First-principles data

When aqueous [Mn(HNO3)(OH)(H2O)4]²⁺ (octahedral, quintet, ligand bound by 1 O, protonated at O; ligand, in any protonation state: nitrate) is calculated with ωB97M-V/SMD//B3LYP-D4 with no outer waters, the intrinsic atomic orbital charge on Mn is 1.74 e, the intrinsic atomic orbital charge on the HNO3 ligand is -0.09 e, the mean intrinsic atomic orbital charge per water ligand is 0.18 e, the intrinsic atomic orbital charge on the hydroxide ligand is -0.36 e, the intrinsic atomic orbital charge on the most positive H is 0.461 e and the spin population on Mn is 3.89.